Calculated properties

Task: estimate the one-shot HSE06 on r2SCAN+rVV10 orbitals and geometries result for an unsupported (210) thin film of brookite-phase TiO2 with 4 cation layers (hkl in the 9.2 × 5.4 × 5.1 Å cell setting, 4 H2O/73 Å² adsorbed on each face) (remark: not checked against measurements; sensitive to the arrangement of H; one-shot gaps come out too wide in this compound; the k-mesh can miss a band edge).
Answer: electron affinity Eea of the termination with the higher vacuum energy 3.80 eV, EA (lower-vacuum-level face) 3.43 eV and calculated bandgap energy (counting any surface states) 4.27 eV

Task: estimate the PBE0-D3(BJ)/SMD//B3LYP-D4 result for the aqueous cleavage of the Si-H bond of Si-H on the dimer of a nine-atom cage cut from Si(100) and capped with H (a cluster model of silicon) by NH2O⁻ (3 additional explicit water molecules, 1 M etchant, associative pathway, not the lowest path found) (remark: this method missed its lab check).
Answer: ΔG‡ at 25 °C (maximum rise in G from the reactants or any prior minimum) 74.1 kJ mol⁻¹

Task: estimate the result of a mean-field microkinetic model on optB88-vdW//rev-vdW-DF2 (worse than guessing on published processes) for thermal atomic layer deposition of CoAl from CoCl2(tmeda), Al(CH3)2Cl and H2 (pulsed in that order) on CoAl(110) terminated by both Al and Co (doses: 10 Pa for 2 s then 100 Pa for 10 s then 100 Pa for 10 s, with 5 s purges, tmeda: tetramethylethylenediamine) (remark: this model missed its lab check; the model has no sink for the precursor's carbon, so any that stays limits growth; no growth of CoAl, with solid AlN favoured; that may be false, as this functional puts deposition too far uphill).
Answer: net number of Al atoms deposited per unit area per cycle at 100 °C 0.00 atoms/nm² and net number of Co atoms deposited per unit area per cycle at 100 °C 0.00 atoms/nm²

Task: estimate the r2SCAN result for an ordered substitutional alloy with Ga occupying 1/8 of the In sites in InP in F-43m, No. 216 (In7GaP8 (F-43m), uncharged cell, stretched in the [111] direction with all other strains free to relax).
Answer: ΔV/V0 at 1% tensile strain 0.6 %, ΔV/V0 at 2.5% tensile strain 1.4 %, ΔV/V0 at 5% tensile strain 3.0 %, ΔV/V0 at 7.5% tensile strain 4.6 %, ΔV/V0 at 10% tensile strain 6.4 % and ΔV/V0 at 12.5% tensile strain 8.4 %

Q: What does HISS give for interstitial Cl in amorphous In-Zn oxide (In:Zn = 1:3) (at a site where it rests at charge -1 as a chloride ion, with Cl bonded to Zn at 2.36 Å, Zn at 2.67 Å, Zn at 2.71 Å, Zn at 2.77 Å, Fermi level at the conduction band minimum, against ½Cl2) (remark: a learned potential made the glass; not checked against measurements; one site in one model; a lower form exists; includes a lasting rearrangement of the glass)?
A: The energy of formation for charge state -1 is -0.86 eV.

Task: estimate the r2SCAN molecular dynamics result for one impact of a neutral 25 eV Xe atom on clean Cu(111) surface (launched straight down at a 0 K slab, toward a spot 0.1 Å from the highest Cu atom, on a line 0.10 Å from a top Cu and 1.36 Å from another Cu 2.1 Å below the top, depths counted down from the highest host atom, negative values lying above it) (remark: one trajectory, not a mean).
Answer: ΔPE at 579.8 fs 5.63 eV

Q: What does r2SCAN+rVV10 give for the reaction O-Co(C5H5)* + MeOH → O-Co(OMe)* + CpH (co-reactant's ligand exchange; following O-H* + CoCp2 → O-Co(C5H5)* + CpH; the grafted Co is bonded to one O and one OH of the surface) on OH-terminated α-cristobalite SiO2(101), 4.9 single SiOH/nm² (1.63 nm² surface cell) (remark: the reference surface isn't in its lowest form; the reference surface relaxed to a lower form)?
A: The new Co-O bond length in the product is 1.80 angstrom.

Task: estimate the ωB97M-V/SMD//B3LYP-D4 result for the aqueous cleavage of the Si-H bond of SiH2(SiH3)-H (a cluster model of silicon) by F⁻ with NH4⁺ (3 further explicit waters, etchant at 1 mol/L, its parts already together, associative path) (remark: this method missed its lab check; the change with temperature is unreliable).
Answer: ΔG‡ at 80 °C (maximum rise in G from the reactants or any prior minimum) 100.0 kJ mol⁻¹ and log10 of the reaction rate per bond in 1/s from the Eyring equation at 80 °C with the preassociated etchant complex at 1 M -1.9